Simulation summary

| Formula | Symmetry | System | Theory | Result |
|---|---|---|---|---|
| La2B12H | P4/mmm, No. 123 | - | r2SCAN | magnetic moment 0.0 μB per atom |
| TaVO4 | P2_12_12, No. 18 | - | r2SCAN+rVV10 | maximum magnetic moment on an individual atom 1.48 Bohr magnetons; magnetic polarization J 0.00 T; energy gain of the FM state over the most stable alternative spin configuration -1 meV per magnetic atom |
| CuAu6Al2 | P-62m, No. 189 | - | r2SCAN | energy relative to competing phases 42 meV atom⁻¹; total DOS at the Fermi energy 0.19 per eV per atom |
| MgSnO3 | R3c | ion: Cu, by: interstitial, directions: 1 | r2SCAN (on a learned potential's structures, which DFT didn't relax again where its forces were small, with any size correction from that potential's own relaxations) | diffusion barrier of interstitial copper along the most favourable path 0.88 eV |
| VMo2Si6 | Immm, No. 71 | (201) slab | r2SCAN | work function 4.8 eV |
| Ba2SiS4 | Pnma | - | r2SCAN | magnetic moment 0.0 μB per atom |
| KAgAl3 | I4mm | - | r2SCAN | computed energy gap 0.0 eV |
| Ni2Mo3O11 | P-1, No. 2 | - | r2SCAN+U+rVV10 | ΔHf -1.7 eV atom⁻¹ |